* rutile TiO2 with 1 Ti replaced by Be and 2 by Sb in a supercell of 8 formula units, lowest arrangement found, stress-free, space group P1, the ideal rutile cell's axes a ≤ b, single domain at 0 K and fixed strain: DFT-LDA (remark: the same calculation in r2SCAN+rVV10 missed its lab check; the rutile cell is partly reconstructed; the cell is polar, so this may be a frozen ferroelectric's response; undoped rutile TiO2 comes out much too soft) lowest principal value of the static dielectric constant κ 22.8, second-largest principal static dielectric constant 35.5, ε_static (largest eigenvalue) 47.0
* polar Pca2₁ phase of Hf0.5Zr0.5O2 with 18.8 cat.% Bi and compensating vacancies on 4.69% of O sites, stress-free, one quasi-random Hf13Zr13Bi6O61 cell, single domain, axis 1 the long one and 3 along the polarization as counted from fluorite: HSE06 hybrid DFT (remark: not checked against measurements) stiffness tensor element c11 299 GPa, stiffness tensor element c22 301 GPa, stiffness tensor element c33 324 GPa, stiffness tensor element c23 117 GPa, stiffness tensor element c13 93 GPa, stiffness tensor element c12 123 GPa
* InTaSe2 (P-6m2, hexagonal), r2SCAN structure: r²SCAN + Boltzmann transport with a constant relaxation time (remark: this method missed its lab check on Hall coefficients for a constant mean free path; the lattice has imaginary phonons at 295 K in one or more functionals; a component's sign depends on the scattering that is assumed) initial slope dρ_H/dB of the ordinary Hall resistivity for B ∥ a at 295 K (negative if electron-like) 3.53 ×10⁻¹⁰ m³/C, weak-field ordinary Hall constant at 295 K for a c-axis field (positive if hole-like) -3.15 ×10⁻¹⁰ m³/C, ordinary Hall effect (OHE) coefficient averaged over orientations at 295 K (weak field, negative for electrons) 1.31 ×10⁻¹⁰ m³/C
* diamond cubic Si (Fd-3m, cubic), substitutional B neighboring interstitial Cr (B_Si–Cr_i), charge +1, spin 2, about Cs symmetry, nucleus: B with 4 Si at 2.09 to 2.19 Å and 1 Cr at 2.23 Å, part of the defect, 2.23 Å from the atom with the most spin: r²SCAN on HSE06 geometries boron-11 quadrupole coupling constant (QCC) -0.77 MHz, spin density integrated over the atom's Voronoi cell 0.028 electrons